[MEAM (force field)] AlN, (10-10)-plane biaxial strain: +0.5%: total energy per atom referenced to zero strain = 0.491 meV atom⁻¹, mean in-plane stress σ_∥ (positive = tensile) = 1.506 GPa
[Tersoff (force field)] zinc-blende ZnO, -1.2% uniaxial strain parallel to [110]: total energy per atom referenced to zero strain = 0.894 meV atom⁻¹, stress along the uniaxial loading direction (positive for tension) = -2.174 GPa
[DFT-PBE] diamond (C), +1.6% uniaxial strain parallel to [001]: total energy per atom referenced to zero strain = 4.652 meV atom⁻¹, stress along the uniaxial loading direction (positive for tension) = 16.28 GPa
[DFT (LDA)] antifluorite Rb2Se (space group Fm-3m), +1.5% biaxial strain in the (001) plane: total energy per atom referenced to zero strain = 1.765 meV atom⁻¹, mean in-plane stress σ_∥ (positive = tensile) = 0.469 GPa
[DFT-r2SCAN] ordered Sc0.5In0.5N (space group #123), +3.6% shear deformation between [001] and [110]: total energy per atom referenced to zero strain = 6.956 meV atom⁻¹, shear stress component = 5.074 GPa
[optB88-vdW] BN (space group #187), (0001)-plane biaxial strain: -1.5%: total energy per atom referenced to zero strain = 14.30 meV atom⁻¹, mean in-plane stress σ_∥ (positive = tensile) = -17.42 GPa
[Stillinger-Weber (force field)] zinc-blende ZnSe (space group F-43m), +2% biaxial strain in the (001) plane: total energy per atom referenced to zero strain = 5.377 meV atom⁻¹, mean in-plane stress σ_∥ (positive = tensile) = 1.927 GPa
[rigid-ion Morse (force field)] Ruddlesden-Popper Ba2SnO4, [001] axis strained by +1.6%, remaining dimensions unchanged: total energy per atom referenced to zero strain = 2.249 meV atom⁻¹, stress along the uniaxial loading direction (positive for tension) = 2.667 GPa
[PBE+D3(BJ)] MgO (space group Fm-3m), +1% biaxial strain in the (111) plane: total energy per atom referenced to zero strain = 2.210 meV atom⁻¹, mean in-plane stress σ_∥ (positive = tensile) = 3.783 GPa
[PET-MAD-S 1.6 (machine-learned potential)] rutile MgF2 (space group P42/mnm), +1% uniaxial strain along [001]: total energy per atom referenced to zero strain = 0.545 meV atom⁻¹, stress along the uniaxial loading direction (positive for tension) = 1.644 GPa
[WC] LiBaF3 (space group #221), +3% uniaxial strain parallel to [001]: total energy per atom referenced to zero strain = 3.569 meV atom⁻¹, stress along the uniaxial loading direction (positive for tension) = 3.320 GPa
[Stillinger-Weber (force field)] zinc-blende CdSe, (001)-plane biaxial strain: +2.4%, cell clamped out of plane: total energy per atom referenced to zero strain = 11.88 meV atom⁻¹, mean in-plane stress σ_∥ (positive = tensile) = 2.741 GPa
[PET-OMat-S (machine-learned potential)] hexagonal diamond Si, (10-10)-plane biaxial strain: -3%: total energy per atom referenced to zero strain = 24.18 meV atom⁻¹, mean in-plane stress σ_∥ (positive = tensile) = -6.359 GPa
[DFT-PBE] SnSi3 (space group P3m1), +2% biaxial strain in the (0001) plane, other dimensions held: total energy per atom referenced to zero strain = 9.459 meV atom⁻¹, mean in-plane stress σ_∥ (positive = tensile) = 3.072 GPa
[DFT-r2SCAN] LiGa (space group Fd-3m), -3% biaxial strain in the (001) plane: total energy per atom referenced to zero strain = 8.658 meV atom⁻¹, mean in-plane stress σ_∥ (positive = tensile) = -3.324 GPa
[Stillinger-Weber (force field)] CdTe, (001)-plane biaxial strain: +1.5%: total energy per atom referenced to zero strain = 2.915 meV atom⁻¹, mean in-plane stress σ_∥ (positive = tensile) = 0.903 GPa
[SevenNet-l3i5 (machine-learned potential)] B2 CoAl, [110] axis strained by +2.25%, remaining dimensions unchanged: total energy per atom referenced to zero strain = 5.530 meV atom⁻¹, stress along the uniaxial loading direction (positive for tension) = 6.579 GPa
[GFN1-xTB (tight binding)] alpha-Sn (space group Fd-3m), -2.4% uniaxial strain along [110]: total energy per atom referenced to zero strain = 3.771 meV atom⁻¹, stress along the uniaxial loading direction (positive for tension) = -1.393 GPa
[DFT-PBEsol] rock-salt SrSe (space group #225), (001)-plane biaxial strain: -3.6%: total energy per atom referenced to zero strain = 34.82 meV atom⁻¹, mean in-plane stress σ_∥ (positive = tensile) = -5.450 GPa
[PET-OMAD-S (machine-learned potential)] antifluorite Li2S (space group #225), +1.5% shear deformation between [110] and [001]: total energy per atom referenced to zero strain = 0.318 meV atom⁻¹, shear stress component = 0.463 GPa
[DFT (LDA)] SiC (space group #65), +4.5% shear deformation between [010] and [100]: total energy per atom referenced to zero strain = 1.242 meV atom⁻¹, shear stress component = 0.668 GPa
[GFN1-xTB (tight binding)] PtS (space group #131), (001)-plane biaxial strain: -4.5%, cell clamped out of plane (remark: doubtful: it relaxed to a cell whose proportions differ from the given one's by over 8%): total energy per atom referenced to zero strain = 62.66 meV atom⁻¹, mean in-plane stress σ_∥ (positive = tensile) = -13.24 GPa
[CHGNet 0.3.0 (machine-learned potential)] AlB2-type ScB2 (space group P6/mmm), -0.8% biaxial strain in the (10-10) plane: total energy per atom referenced to zero strain = 0.963 meV atom⁻¹, mean in-plane stress σ_∥ (positive = tensile) = -1.839 GPa
[MS2] antifluorite Rb2S, (001)-plane biaxial strain: +1.6%: total energy per atom referenced to zero strain = 1.437 meV atom⁻¹, mean in-plane stress σ_∥ (positive = tensile) = 0.534 GPa
[DFT-PBEsol] AlB2P2As (space group #119), +0.5% uniaxial strain parallel to [001]: total energy per atom referenced to zero strain = 0.239 meV atom⁻¹, stress along the uniaxial loading direction (positive for tension) = 1.051 GPa
[SevenNet-0 (machine-learned potential)] Rb (space group Im-3m), -0.8% biaxial strain in the (001) plane (remark: doubtful: the cell may not be fully relaxed): total energy per atom referenced to zero strain = 0.000 meV atom⁻¹, mean in-plane stress σ_∥ (positive = tensile) = 0.000 GPa
[PET-OMAD-S (machine-learned potential)] CsBr2F (space group #123), (001)-plane biaxial strain: +3%: total energy per atom referenced to zero strain = 5.139 meV atom⁻¹, mean in-plane stress σ_∥ (positive = tensile) = 0.780 GPa
[PET-MAD-S 1.6 (machine-learned potential)] BeZnS2 (space group R3m), +1.5% uniaxial strain along [0001], other dimensions held: total energy per atom referenced to zero strain = 2.100 meV atom⁻¹, stress along the uniaxial loading direction (positive for tension) = 2.613 GPa
[r2SCAN+SOC] LaAuGe (space group #186), (0001)-plane biaxial strain: -0.75%: total energy per atom referenced to zero strain = 1.239 meV atom⁻¹, mean in-plane stress σ_∥ (positive = tensile) = -1.140 GPa
[PBE+D3] InBN2 (space group #115), (001)-plane biaxial strain: -3%, cell clamped out of plane: total energy per atom referenced to zero strain = 28.62 meV atom⁻¹, mean in-plane stress σ_∥ (positive = tensile) = -15.81 GPa
[PET-OMat-S (machine-learned potential)] rock-salt PbSe, +4.5% uniaxial strain parallel to [001]: total energy per atom referenced to zero strain = 16.26 meV atom⁻¹, stress along the uniaxial loading direction (positive for tension) = 3.561 GPa
[DFT-PBEsol] TiSi2C3 (space group #119), (001)-plane biaxial strain: +1%, cell clamped out of plane: total energy per atom referenced to zero strain = 2.909 meV atom⁻¹, mean in-plane stress σ_∥ (positive = tensile) = 4.381 GPa